1. AlCuSe2 in R3m: DFT-HSE06 theoretical direct band gap 0.223 eV [observed: AlCuSe2 (chalcopyrite, I-42d): band gap = 2.67 eV]
2. SnIn3Au2Ni2 in Pmm2: PET-OMat-S (machine-learned potential) (remark: without LO-TO splitting) ω_max(Γ) 197 cm-1
3. Ni4CoY2Si3 in P-4m2, uniaxially strained by +2% along [100]: PBEsol+DMFT theoretical band gap 0.00 eV
4. Au3Ta2 in I4/mmm, uniaxially strained by -1% along [100]: DFT-r2SCAN lattice constant c 20.66 Å, ρ_calc 18.24 g cm⁻³, average nearest-neighbour interatomic distance 2.868 Å, distance from gold to the closest atom in its first coordination shell 2.865 Å, largest Au–ligand distance in the first coordination shell 3.003 Å, mean strain normal to the load axis 0.324 %
5. LuLaH2O2S2 in Pm: DFT-HSE06 theoretical band gap 3.78 eV
6. Cd3Hg2STe4 in R3m: DFT-r2SCAN elastic stiffness c33 70.64 GPa, elastic stiffness c44 12.00 GPa, Poisson's ratio (Voigt–Reuss–Hill average) 0.351, polycrystalline P-wave velocity 3.101 km s⁻¹, polycrystalline transverse sound velocity 1.486 km s⁻¹, Debye temperature ΘD from the average sound velocity 154.6 K
7. Sr2Ca2Mg2P2BiSb in Cm: PET-MAD-S 1.6 (machine-learned potential) volume per atom 28.9 Å³ per atom
8. Pb3GeO8 in P2, under biaxial strain of -4.5% in the (001) plane: DFT-HSE06 theoretical band gap 0.71 eV